First-principles data

According to PBE+U, Zn₄Co₃FeO₈ in Cm has an energy of formation of -1.55 eV per atom.